First-principles data

Calculations on decomposition of adsorbed CCO to adsorbed CO and adsorbed atomic carbon on the Rh(211) surface with optB88-vdW//rev-vdW-DF2 (remark: the same calculation in rev-vdW-DF2 missed its lab check) yield a forward activation barrier from the adsorbed reactant of 0.45 eV.

With transition-state theory on r2SCAN+rVV10, we obtain for TiCl4 adsorbed on a full inhibitor layer of bis(dimethylamino)dimethylsilane (bound by SiMe2(NMe2)2 + H* → SiC4H12N* + C2H7N; 2.1 per nm²), less one molecule per cell, on a-SiO2 slab with 4.1 surface OH per nm² (A = 1.45 nm², P = 10 Pa) (remark: not checked against measurements; one patch of a glass that a learned potential made; the reference layer relaxed to a lower form; the slab has a lower form; with estimated vibrations) a base-10 logarithm of the equilibrium fractional coverage of the intact adsorbate at 250 °C, without reactions of -7.3.

With LAK on r2SCAN geometries, we obtain for an In atom (bonded to 6 O; 3.31 Å from the defect) at an O vacancy holding two H (charge 0; as two H on metals; the missing O was bonded to 2 In, 1 Ga and 1 Zn; nearest metals Zn at 1.9 Å, In at 2.2 Å, Ga at 2.3 Å, In at 2.6 Å and Zn at 3.1 Å) in amorphous phase of In-Ga-Zn-O with 2:1:2 cation stoichiometry (remark: such values missed their lab check, which had only other elements; a learned potential made the glass; includes a lasting rearrangement of the glass) a quadrupole coupling constant C_Q of ¹¹⁵In of -137 MHz.

Calculations on the reaction C5H13O2Si* + H* → C3H8 + C2H6O2Si* at a full inhibitor layer of trimethoxy(propyl)silane (bound by Si(nPr)(OMe)3 + H* → SiC5H13O2* + CH4O; 1.8 per nm²) on TiN(111) ending in a complete oxygen layer at the would-be nitrogen sites, with every third O atom bonded to H (slab cell with a surface area of 1.62 nm²) with transition-state theory on optB88-vdW//r2SCAN+rVV10 (remark: r2SCAN+rVV10 missed its lab check on layers' densities and losses; a higher saddle may lie on the way) yield a lg(r_net / s⁻¹) per site, competing pathways excluded, T = 150 °C of -8.1, a lg(r_net / s⁻¹) per site, competing pathways excluded, T = 250 °C of -4.0, a lg(r_net / s⁻¹) per site, competing pathways excluded, T = 350 °C of -1.2 and a lg(r_net / s⁻¹) per site, competing pathways excluded, T = 450 °C of 0.8.

Calculations on the gas-phase dissociation GaCl2(OMe) → GaCl2 + OCH3 with B2GP-PLYP-D3(BJ)//ωB97X-D3(BJ) (remark: not checked against measurements) yield a D_0 of 3.70 eV.

With DFT (r2SCAN), we obtain for an Ir dopant on a Zr site in monoclinic ZrO2 (energetically preferred configuration in each charge state) (remark: not checked against measurements) a defect relaxation volume for q = 0 of -1.1 Å3.

Calculations on C54 TiSi2 [#70] (axes labelled so that c > b > a) with RPBE (remark: not checked against measurements) yield a SF, summed over both spins of 24.8 Å⁻², a ⟨vF⟩ of 6.41 ×10⁵ m/s and a density of states at the Fermi level of 0.397 states/(eV atom).

With HSE06 at r2SCAN's lattice, we obtain for a defect pair of a Mg dopant on a Si site and a Hf dopant on a Si site in β-Si3N4 [#176] (charge 0, C1 symmetry, local vibrational mode: the 2nd highest of 4, mostly of atoms other than the defect's Mg) (remark: may lie within the host's longitudinal optical band) a harmonic vibrational frequency of 1175 cm^-1.

Calculations on an In atom (bonded to 6 O; 3.62 Å from the defect) at an O vacancy (charge +2; the missing O was bonded to 2 Ga and 1 Zn; nearest metals Zn at 1.9 Å, Ga at 2.1 Å, Ga at 2.7 Å, In at 3.6 Å and Ga at 3.8 Å) in InGaZnO4 with an amorphous structure with DFT (r2SCAN) (remark: such values missed their lab check, which had only other elements; a learned potential made the glass; includes a lasting rearrangement of the glass) yield a quadrupole coupling constant C_Q of ¹¹⁵In of -312 MHz and an asymmetry ηQ of the quadrupole coupling tensor of 0.42.

Calculations on the reaction SiHCl3(g) → SiHCl2* + Cl* (dissociative adsorption) at two neighbouring top atoms (bare C and bare C) on otherwise H-passivated 4H-SiC(000-1) (lateral cell area of 0.98 nm²) with RPBE//r2SCAN+rVV10 (remark: not checked against measurements) yield an energy of adsorption before reaction, with negative values for bound states of 0.22 eV and an E(product) − E(separated reactants) of -1.57 eV.

With hybrid DFT (HSE06), we obtain for a N dopant on an As site in zinc-blende AlAs (charge state q = 0) a direction-independent on-site spring constant k of nitrogen of 11.6 eV/Å².

Calculations on splitting of BHOC(CH3)(CHC(CH3)(O))* on Co(0001) into co-product adsorbates acetylacetonate (acac*) and BH* (acac: acetylacetonate) with r2SCAN+rVV10//rev-vdW-DF2 (remark: not checked against measurements) yield a ΔE of reaction with adsorbates at infinite separation of 0.51 eV.

With HISS, we obtain for a N3≡Si• dangling bond near the Si3N4/GaN polar-face interfaces (1.0 Å into the amorphous Si3N4 from interface 2, the N face, (000-1), of GaN against Si3N4, total charge +1, reaction: Si-H + H on an anion → bare Si + H2) (remark: one path at one site in one model; the bonds that change differ from those named; not checked against measurements) a forward energy barrier of 2.02 eV, an activation energy of the reverse reaction of 0.32 eV and an energy of reaction (final minus initial state) of 1.70 eV.

Calculations on the gas-phase reaction Ti(NMe2)4 + H2O → Ti(NMe2)3(OH) + HNMe2 with transition-state theory on CCSD(T)//PBE0-D3(BJ) (remark: not checked against measurements; the barrier from the reactants' complex may be much higher) yield a log10(k′/s⁻¹), with k′ the pseudo-first-order rate constant at 100 Pa co-reactant and 200 °C of 1.4, a log10(k′/s⁻¹), with k′ the pseudo-first-order rate constant at 100 Pa co-reactant and 300 °C of 1.6 and a log10(k′/s⁻¹), with k′ the pseudo-first-order rate constant at 100 Pa co-reactant and 400 °C of 1.7.

Calculations on the reaction Ge2H6(g) + Cl* → GeH3* + GeH3Cl(g) (exchange with a surface group; the two bonds swap partners) at a surface Si atom on Cl-covered Si(001)-2×1 (2.36 nm² cell) with transition-state theory on r2SCAN+rVV10 (remark: not checked against measurements) yield a log10 of the number of barrier crossings per second per free site from the gas at 1 Torr, 400 °C of -15.5, a log10 of the number of barrier crossings per second per free site from the gas at 1 Torr, 600 °C of -11.5, a log10 of the number of barrier crossings per second per free site from the gas at 1 Torr, 800 °C of -9.0, a log10 of the number of barrier crossings per second per free site from the gas at 1 Torr, 1000 °C of -7.3 and a log10 k_ads→TS (k in s⁻¹) at 400 °C of -6.5.

Calculations on an O atom (bonded to 2 Ga and 1 Zn; 3.20 Å from the defect) at an O vacancy holding two H (charge +2; as one H on metal and a hydroxyl; the missing O was bonded to 3 Ga; nearest metals Ga at 1.6 Å, Ga at 2.0 Å, Ga at 2.7 Å, Ga at 3.4 Å and Ga at 3.4 Å) in amorphous GaZnO_x (Ga/Zn = 2/1) with DFT (r2SCAN) (remark: such values missed their lab check; a learned potential made the glass; includes a lasting rearrangement of the glass) yield an oxygen-17 quadrupolar coupling C_Q of 5.68 MHz and an asymmetry ηQ of the quadrupole coupling tensor of 0.51.